Calculated properties

We ran optB88-vdW on Re substituting for Mo in TaMoIr2Co4 in Amm2 (1 in 4) and found that its density of electronic states g(E) within roughly 0.4 eV on either side of the Fermi level is 0.884 states/eV per atom, its spin polarisation in the vicinity of the Fermi level is -0.70 %, its total spin magnetic moment of the cell is 3.33 μB and its highest spin magnetic moment among all atomic sites is 0.376 μB.